- orthorhombic Na(ClO2)F2 (space group Cmcm): r²SCAN shifted to the HSE06 gap photon energy at which the direct absorption coefficient reaches 1 μm⁻¹ 5.00 eV, calculated E_onset − Eg 0.02 eV, photon energy at which the direct absorption coefficient reaches 10 μm⁻¹ 5.03 eV, direct optical absorption coefficient α at λ = 589 nm 0.00 per μm, ideal solar cell efficiency for a 0.5 μm thick absorber with direct absorption only 0.0 %
- monoclinic sodium barium hafnium fluoride (Na2BaHfF8) (space group P2/m): r²SCAN shifted to the HSE06 gap photon energy at which the direct absorption coefficient reaches 1 μm⁻¹ 7.95 eV, calculated E_onset − Eg 0.75 eV, photon energy at which the direct absorption coefficient reaches 10 μm⁻¹ 9.40 eV, direct optical absorption coefficient α at λ = 589 nm 0.00 per μm, ideal solar cell efficiency for a 0.5 μm thick absorber with direct absorption only 0.0 %
- BaY6Si3B6O24F2 (space group P3m1): r²SCAN shifted to the HSE06 gap photon energy at which the direct absorption coefficient reaches 1 μm⁻¹ 7.23 eV, calculated E_onset − Eg 0.17 eV, photon energy at which the direct absorption coefficient reaches 10 μm⁻¹ 7.98 eV, direct optical absorption coefficient α at λ = 589 nm 0.00 per μm, ideal solar cell efficiency for a 0.5 μm thick absorber with direct absorption only 0.0 %
- triclinic Bi6MgO4(PO4)4 (space group P-1): r²SCAN shifted to the HSE06 gap photon energy at which the direct absorption coefficient reaches 1 μm⁻¹ 4.90 eV, calculated E_onset − Eg 0.15 eV, photon energy at which the direct absorption coefficient reaches 10 μm⁻¹ 5.22 eV, direct optical absorption coefficient α at λ = 589 nm 0.00 per μm, ideal solar cell efficiency for a 0.5 μm thick absorber with direct absorption only 0.0 %
- monoclinic C13H10N2O (space group P21): r²SCAN+rVV10 shifted to the HSE06 gap photon energy at which the direct absorption coefficient reaches 1 μm⁻¹ 3.69 eV, calculated E_onset − Eg 0.26 eV, photon energy at which the direct absorption coefficient reaches 10 μm⁻¹ 3.71 eV, direct optical absorption coefficient α at λ = 589 nm 0.00 per μm, ideal solar cell efficiency for a 0.5 μm thick absorber with direct absorption only 0.5 %
- AcIF2 (space group P-3m1): r²SCAN+rVV10 shifted to the HSE06 gap photon energy at which the direct absorption coefficient reaches 1 μm⁻¹ 5.52 eV, calculated E_onset − Eg 0.13 eV, photon energy at which the direct absorption coefficient reaches 10 μm⁻¹ 5.88 eV, direct optical absorption coefficient α at λ = 589 nm 0.00 per μm, ideal solar cell efficiency for a 0.5 μm thick absorber with direct absorption only 0.0 %
- monoclinic C6H18Si2Te (space group C2/c): r²SCAN+rVV10 shifted to the HSE06 gap photon energy at which the direct absorption coefficient reaches 1 μm⁻¹ 5.13 eV, calculated E_onset − Eg 0.21 eV, photon energy at which the direct absorption coefficient reaches 10 μm⁻¹ 6.08 eV, direct optical absorption coefficient α at λ = 589 nm 0.00 per μm, ideal solar cell efficiency for a 0.5 μm thick absorber with direct absorption only 0.0 %
- tetragonal tungsten bronze K2LaNb5O15 (space group P4/mbm): r²SCAN shifted to the HSE06 gap photon energy at which the direct absorption coefficient reaches 1 μm⁻¹ 3.94 eV, calculated E_onset − Eg 0.60 eV, photon energy at which the direct absorption coefficient reaches 10 μm⁻¹ 4.33 eV, direct optical absorption coefficient α at λ = 589 nm 0.00 per μm, ideal solar cell efficiency for a 0.5 μm thick absorber with direct absorption only 0.1 %
- monoclinic holmium yttrium actinium oxide (HoYAc2O6) (space group P21/c): r²SCAN shifted to the HSE06 gap (remark: 4f levels left out) photon energy at which the direct absorption coefficient reaches 1 μm⁻¹ 6.02 eV, calculated E_onset − Eg 0.19 eV, photon energy at which the direct absorption coefficient reaches 10 μm⁻¹ 6.58 eV, direct optical absorption coefficient α at λ = 589 nm 0.00 per μm, ideal solar cell efficiency for a 0.5 μm thick absorber with direct absorption only 0.0 %
- monoclinic iron indium aluminum fluoride (FeInAlF6) (space group C2): r²SCAN+U shifted to the HSE06 gap photon energy at which the direct absorption coefficient reaches 1 μm⁻¹ 4.96 eV, calculated E_onset − Eg 0.99 eV, photon energy at which the direct absorption coefficient reaches 10 μm⁻¹ 5.09 eV, direct optical absorption coefficient α at λ = 589 nm 0.00 per μm, ideal solar cell efficiency for a 0.5 μm thick absorber with direct absorption only 0.0 %
- orthorhombic ordered Mg0.5Zn0.5SiO3 (space group Pbca): r²SCAN shifted to the HSE06 gap photon energy at which the direct absorption coefficient reaches 1 μm⁻¹ 6.52 eV, calculated E_onset − Eg 0.59 eV, photon energy at which the direct absorption coefficient reaches 10 μm⁻¹ 7.49 eV, direct optical absorption coefficient α at λ = 589 nm 0.00 per μm, ideal solar cell efficiency for a 0.5 μm thick absorber with direct absorption only 0.0 %
- monoclinic CsUO3F (space group P21/m): r²SCAN shifted to the HSE06 gap + SOC photon energy at which the direct absorption coefficient reaches 1 μm⁻¹ 3.65 eV, calculated E_onset − Eg 0.08 eV, photon energy at which the direct absorption coefficient reaches 10 μm⁻¹ 3.99 eV, direct optical absorption coefficient α at λ = 589 nm 0.00 per μm, ideal solar cell efficiency for a 0.5 μm thick absorber with direct absorption only 0.7 %
- monoclinic barium cerium chloride (BaCeCl6) (space group C2/m): r²SCAN+rVV10 shifted to the HSE06 gap photon energy at which the direct absorption coefficient reaches 1 μm⁻¹ 3.16 eV, calculated E_onset − Eg 0.18 eV, photon energy at which the direct absorption coefficient reaches 10 μm⁻¹ 3.42 eV, direct optical absorption coefficient α at λ = 589 nm 0.00 per μm, ideal solar cell efficiency for a 0.5 μm thick absorber with direct absorption only 2.9 %
- trigonal potassium sodium thorium fluoride (KNaThF6) (space group P-3): r²SCAN shifted to the HSE06 gap photon energy at which the direct absorption coefficient reaches 1 μm⁻¹ 9.49 eV, calculated E_onset − Eg 0.18 eV, photon energy at which the direct absorption coefficient reaches 10 μm⁻¹ 9.62 eV, direct optical absorption coefficient α at λ = 589 nm 0.00 per μm, ideal solar cell efficiency for a 0.5 μm thick absorber with direct absorption only 0.0 %
- monoclinic sodium silver indium fluoride (NaAg2InF6) (space group P21/c): r²SCAN shifted to the HSE06 gap photon energy at which the direct absorption coefficient reaches 1 μm⁻¹ 4.39 eV, calculated E_onset − Eg 0.76 eV, photon energy at which the direct absorption coefficient reaches 10 μm⁻¹ 6.73 eV, direct optical absorption coefficient α at λ = 589 nm 0.00 per μm, ideal solar cell efficiency for a 0.5 μm thick absorber with direct absorption only 0.0 %
- trigonal thallium neptunium tin chloride (TlNpSnCl6) (space group P-31c): r²SCAN+rVV10 shifted to the HSE06 gap photon energy at which the direct absorption coefficient reaches 1 μm⁻¹ 4.54 eV, calculated E_onset − Eg 0.85 eV, photon energy at which the direct absorption coefficient reaches 10 μm⁻¹ 4.92 eV, direct optical absorption coefficient α at λ = 589 nm 0.00 per μm, ideal solar cell efficiency for a 0.5 μm thick absorber with direct absorption only 0.1 %
- monoclinic potassium sodium neptunium oxide (K3Na2NpO6) (space group C2/m): r²SCAN shifted to the HSE06 gap photon energy at which the direct absorption coefficient reaches 1 μm⁻¹ 3.39 eV, calculated E_onset − Eg 0.09 eV, photon energy at which the direct absorption coefficient reaches 10 μm⁻¹ 4.42 eV, direct optical absorption coefficient α at λ = 589 nm 0.00 per μm, ideal solar cell efficiency for a 0.5 μm thick absorber with direct absorption only 1.0 %
- rhombohedral bismuth iron indium oxide (BiFeIn2O6) (space group R3): r²SCAN+U shifted to the HSE06 gap photon energy at which the direct absorption coefficient reaches 1 μm⁻¹ 2.98 eV, calculated E_onset − Eg 0.12 eV, photon energy at which the direct absorption coefficient reaches 10 μm⁻¹ 3.04 eV, direct optical absorption coefficient α at λ = 589 nm 0.00 per μm, ideal solar cell efficiency for a 0.5 μm thick absorber with direct absorption only 4.7 %
- monoclinic C6H4Cl2N2O (space group C2/c): r²SCAN+rVV10 shifted to the HSE06 gap photon energy at which the direct absorption coefficient reaches 1 μm⁻¹ 4.09 eV, calculated E_onset − Eg 0.26 eV, photon energy at which the direct absorption coefficient reaches 10 μm⁻¹ 4.12 eV, direct optical absorption coefficient α at λ = 589 nm 0.00 per μm, ideal solar cell efficiency for a 0.5 μm thick absorber with direct absorption only 0.0 %
- C30H24Cl2N8O2 (space group P-1): r²SCAN+rVV10 shifted to the HSE06 gap photon energy at which the direct absorption coefficient reaches 1 μm⁻¹ 3.65 eV, calculated E_onset − Eg 0.03 eV, photon energy at which the direct absorption coefficient reaches 10 μm⁻¹ 3.70 eV, direct optical absorption coefficient α at λ = 589 nm 0.00 per μm, ideal solar cell efficiency for a 0.5 μm thick absorber with direct absorption only 0.7 %
- triclinic CsPH (space group P1): r²SCAN+rVV10 shifted to the HSE06 gap photon energy at which the direct absorption coefficient reaches 1 μm⁻¹ 2.92 eV, calculated E_onset − Eg 0.22 eV, photon energy at which the direct absorption coefficient reaches 10 μm⁻¹ 3.33 eV, direct optical absorption coefficient α at λ = 589 nm 0.00 per μm, ideal solar cell efficiency for a 0.5 μm thick absorber with direct absorption only 5.1 %
- trigonal lanthanum oxyselenide (space group P-3m1): r²SCAN shifted to the HSE06 gap photon energy at which the direct absorption coefficient reaches 1 μm⁻¹ 3.97 eV, calculated E_onset − Eg 0.59 eV, photon energy at which the direct absorption coefficient reaches 10 μm⁻¹ 4.33 eV, direct optical absorption coefficient α at λ = 589 nm 0.00 per μm, ideal solar cell efficiency for a 0.5 μm thick absorber with direct absorption only 0.1 %
- trigonal CaZrTeO6 (space group P-31c): r²SCAN shifted to the HSE06 gap photon energy at which the direct absorption coefficient reaches 1 μm⁻¹ 5.32 eV, calculated E_onset − Eg 0.34 eV, photon energy at which the direct absorption coefficient reaches 10 μm⁻¹ 5.83 eV, direct optical absorption coefficient α at λ = 589 nm 0.00 per μm, ideal solar cell efficiency for a 0.5 μm thick absorber with direct absorption only 0.0 %
- KFe(HPO3)2 (space group P63mc): r²SCAN+U shifted to the HSE06 gap photon energy at which the direct absorption coefficient reaches 1 μm⁻¹ 3.94 eV, calculated E_onset − Eg 0.19 eV, photon energy at which the direct absorption coefficient reaches 10 μm⁻¹ 4.22 eV, direct optical absorption coefficient α at λ = 589 nm 0.00 per μm, ideal solar cell efficiency for a 0.5 μm thick absorber with direct absorption only 0.1 %
- tetragonal thallium indium chloride (TlInCl4) (space group I41/amd): r²SCAN+rVV10 shifted to the HSE06 gap photon energy at which the direct absorption coefficient reaches 1 μm⁻¹ 4.56 eV, calculated E_onset − Eg 0.05 eV, photon energy at which the direct absorption coefficient reaches 10 μm⁻¹ 4.63 eV, direct optical absorption coefficient α at λ = 589 nm 0.00 per μm, ideal solar cell efficiency for a 0.5 μm thick absorber with direct absorption only 0.0 %
- rhombohedral strontium molybdenum oxide (Sr3MoO6) (space group R-3): r²SCAN shifted to the HSE06 gap photon energy at which the direct absorption coefficient reaches 1 μm⁻¹ 4.09 eV, calculated E_onset − Eg 0.17 eV, photon energy at which the direct absorption coefficient reaches 10 μm⁻¹ 4.42 eV, direct optical absorption coefficient α at λ = 589 nm 0.00 per μm, ideal solar cell efficiency for a 0.5 μm thick absorber with direct absorption only 0.0 %
- NaBi(SO4)2 (space group P21/m): r²SCAN shifted to the HSE06 gap photon energy at which the direct absorption coefficient reaches 1 μm⁻¹ 6.08 eV, calculated E_onset − Eg 0.24 eV, photon energy at which the direct absorption coefficient reaches 10 μm⁻¹ 6.16 eV, direct optical absorption coefficient α at λ = 589 nm 0.00 per μm, ideal solar cell efficiency for a 0.5 μm thick absorber with direct absorption only 0.0 %
- double perovskite Sr2FeSbO6 (space group P21/c): r²SCAN+U shifted to the HSE06 gap photon energy at which the direct absorption coefficient reaches 1 μm⁻¹ 3.92 eV, calculated E_onset − Eg 0.44 eV, photon energy at which the direct absorption coefficient reaches 10 μm⁻¹ 4.12 eV, direct optical absorption coefficient α at λ = 589 nm 0.00 per μm, ideal solar cell efficiency for a 0.5 μm thick absorber with direct absorption only 0.1 %
- monoclinic potassium chromium oxide (K2CrO3) (space group C2/c): r²SCAN+U shifted to the HSE06 gap photon energy at which the direct absorption coefficient reaches 1 μm⁻¹ 3.56 eV, calculated E_onset − Eg 0.06 eV, photon energy at which the direct absorption coefficient reaches 10 μm⁻¹ 4.62 eV, direct optical absorption coefficient α at λ = 589 nm 0.00 per μm, ideal solar cell efficiency for a 0.5 μm thick absorber with direct absorption only 0.7 %
- trigonal CsDy(SO4)2 (space group P-3): r²SCAN shifted to the HSE06 gap (remark: 4f levels left out) photon energy at which the direct absorption coefficient reaches 1 μm⁻¹ 7.74 eV, calculated E_onset − Eg 0.16 eV, photon energy at which the direct absorption coefficient reaches 10 μm⁻¹ 7.91 eV, direct optical absorption coefficient α at λ = 589 nm 0.00 per μm, ideal solar cell efficiency for a 0.5 μm thick absorber with direct absorption only 0.0 %
- monoclinic C7H7BO3 (space group Cc): r²SCAN+rVV10 shifted to the HSE06 gap photon energy at which the direct absorption coefficient reaches 1 μm⁻¹ 3.74 eV, calculated E_onset − Eg 0.03 eV, photon energy at which the direct absorption coefficient reaches 10 μm⁻¹ 3.84 eV, direct optical absorption coefficient α at λ = 589 nm 0.00 per μm, ideal solar cell efficiency for a 0.5 μm thick absorber with direct absorption only 0.4 %
- GeO2 (space group Pna21): r²SCAN shifted to the HSE06 gap photon energy at which the direct absorption coefficient reaches 1 μm⁻¹ 6.03 eV, calculated E_onset − Eg 0.37 eV, photon energy at which the direct absorption coefficient reaches 10 μm⁻¹ 6.42 eV, direct optical absorption coefficient α at λ = 589 nm 0.00 per μm, ideal solar cell efficiency for a 0.5 μm thick absorber with direct absorption only 0.0 %